First-principles data

HSE06 gives the (100) surface plane of NpAu2Si2 (No. 139) (slab thickness = 4.2 Å) a density of states N(E) averaged over approximately EF ± 0.2 eV of 0.245 states/eV per atom, a spin polarization near the Fermi level of 24.79 % and a maximum local spin moment of 3.749 μB. GGA-PBEsol gives V3Si2 (No. 127) a formation energy from the elements of -0.54 eV atom⁻¹. r²SCAN gives a neutral Sb-on-Pd antisite in Pd3SbO8 (R-3m) (24-atom cell) an average nearest-neighbor outward relaxation at the defect site of -0.050 Å and a largest atomic shift in the host crystal of 0.245 Å. SevenNet-0 (machine-learned potential) gives Cs2Ti2TeSe3 (No. 1) a formation energy from the elements of -1.24 eV atom⁻¹. MACE-MPA-0 (machine-learned potential) predicts that a neutral Al-on-Ga antisite (site 1 of 3) in Sr2ZnGa4Al3 (P-4m2) (30-atom cell, from the pure elements) has a formation energy E_f of 0.24 eV. HSE12s gives ScRu2RhGa4 (No. 166) a density of states N(E) averaged over approximately EF ± 0.4 eV of 0.234 states/eV per atom. r²SCAN gives the (100) surface plane of W8Ru (No. 139) (slab thickness = 9.4 Å) a mean nearest-neighbor separation of 2.619 Å, a film thickness (nucleus to nucleus) of 7.581 Å and a closest atom–atom distance of 2.578 Å. PBEsol+DMFT gives FeCo3Ni8 (P-31m) a max. long-lived d moment (PM state) of 2.481 μB and a largest instantaneous d-shell moment m_inst of 2.726 μB. LDA predicts that the neutral calcium vacancy (V(Ca)) in Ca2Al2Se5 (No. 164) (36-atom host supercell, chemical potentials taken from the elemental phases) (remark: doubtful: it includes the strain energy of another functional's geometry) has a formation energy E_f of 6.22 eV. PET-OMat-S+D3(BJ) (machine-learned potential) predicts that Sc2CrH6 (Fm-3m) has a Hill shear modulus of 69.49 GPa, an isotropic Young's modulus in the Voigt–Reuss–Hill (VRH) scheme of 171.6 GPa, a single-crystal elastic constant C11 of 215.3 GPa, a single-crystal elastic constant C12 of 54.06 GPa, a single-crystal elastic constant C44 of 62.92 GPa and a Poisson's ratio (Voigt–Reuss–Hill average) of 0.235. r²SCAN gives the (101) surface plane of Sc3Ir2Zn (No. 123) (slab thickness = 6.1 Å) a mean nearest-neighbor separation of 2.615 Å, a film thickness (nucleus to nucleus) of 5.047 Å and a closest atom–atom distance of 2.532 Å. r²SCAN+D3(BJ) gives a neutral selenium interstitial (Se(i)) in Cd5Zn2S6Se (No. 160) (42-atom supercell) a calculated largest Eg near the Fermi energy of 0.832 eV and a calculated occupied-unoccupied gap of 0.832 eV. LDA gives a (110) film of Ga2NP (about 9 Å thick (on the ordered crystal's own axes), with As for the outermost P) an electron affinity (EA) of 4.16 eV. HSE06 gives the (001) surface plane of indium(III) phosphide (No. 136) (slab thickness = 6.2 Å) a mean nearest-neighbor separation of 2.531 Å, a film thickness (nucleus to nucleus) of 4.553 Å and a closest atom–atom distance of 2.523 Å. PET-OMAD-S (machine-learned potential) predicts that Rh4Cu2Ag3 (No. 71) has a Hill shear modulus of 56.46 GPa, an isotropic Young's modulus in the Voigt–Reuss–Hill (VRH) scheme of 153.2 GPa, a max. Γ phonon freq. (computed cell) of 216.0 cm⁻¹, a ΔE_mix vs. I4/mmm Rh4Cu5 and I4/mmm Rh4Ag5 of 36.12 meV atom⁻¹, a Poisson's ratio (Voigt–Reuss–Hill average) of 0.357 and an isotropic aggregate VP of 4.741 km s⁻¹. r²SCAN gives a copper-for-iron substitution (Cu(Fe)) in Nb2Fe3Co (No. 194) (on 1 of 18 sublattice sites) an energy of substitution of 0.45 eV. r²SCAN predicts that a gold-for-mercury substitution (Au(Hg)) in Rb6HgS4 (No. 186) (on 1 of 4 sublattice sites) has a lattice parameter along the a axis of 10.40 Å, a c of 7.957 Å, a ⟨d⟩ from the doped site to its 4 NNs of 2.574 Å and a relative variation of the volume per atom of -0.561 %. r²SCAN gives the (010) surface of LaCo2Ga5 (Immm) (10.2 Å film) a density of states N(E) averaged over approximately EF ± 0.2 eV of 0.497 states/eV per atom. LDA gives Hg substituting for Zn in MgRh4ZnGa2 (P4/mmm) (1 in 4) a density of states N(E) averaged over approximately EF ± 0.4 eV of 0.332 states/eV per atom. MS1 gives a slab cut parallel to the (100) plane of Ir8Rh (≈8-Å-thick layer, film plane {110} in the underlying cubic frame, outermost Ir exchanged for Au) a work function Φ of 5.24 eV. r²SCAN predicts that the (100) surface plane of YRu2CP (No. 63) (slab thickness = 3.7 Å) has a surface formation energy of 1.94 J/m². r²SCAN gives the (11-20) surface plane of FeCo2Ni4 (No. 160) (slab thickness = 6.1 Å) a density of states N(E) averaged over approximately EF ± 0.2 eV of 0.903 states/eV per atom, a spin polarization near the Fermi level of -65.32 % and a maximum local spin moment of 3.259 μB. HSE06 gives the (100) surface of Be2SnSiP4 (I-4) (13.1 Å film) an electron affinity (EA) of 4.96 eV. r²SCAN gives Ca2Ta25C27 (No. 139) (intermediate pair configuration) a minimum Ca–Ca separation of 4.545 Å. BLYP predicts that the (100) surface plane of HfNiGe2 (No. 31) (slab thickness = 7.8 Å) (remark: doubtful: it includes the strain energy of another functional's geometry) has a surface formation energy of 0.76 J/m². GGA-PBEsol gives the (010) surface plane of AgTeSe4 (No. 13) (slab thickness = 7.9 Å) a mean nearest-neighbor separation of 2.473 Å, a film thickness (nucleus to nucleus) of 6.777 Å and a closest atom–atom distance of 2.308 Å. r²SCAN gives CdZn3S3Te (No. 156) a calculated occupied-unoccupied gap of 0.000 eV. r²SCAN gives Ga substituting for Al in Ti2Pd9Al (P4/mmm) (1 in 4) a lattice parameter along the a axis of 3.890 Å, a c of 11.64 Å, a ⟨d⟩ from the doped site to its 12 NNs of 2.763 Å and a relative variation of the volume per atom of 0.111 %. r²SCAN gives the neutral palladium vacancy (V(Pd)) (site 2 of 2) in Pd3Au12In (No. 123) (32-atom host supercell, chemical potentials taken from the elemental phases) a formation energy E_f of 0.75 eV. PBEsol+DMFT gives V2Mn3CoSi2 (No. 160) a max. long-lived d moment (PM state) of 0.130 μB and a largest instantaneous d-shell moment m_inst of 1.807 μB. rVV10 predicts that a 2D slab of PdBr3 (No. 12) (1L) has an energy of cleavage of 0.43 J/m². rev-vdW-DF2 gives a neutral indium-on-gallium antisite (In(Ga)) (site 1 of 6) in InGa6Sb7 (No. 1) (28-atom supercell) a calculated occupied-unoccupied gap of 0.000 eV.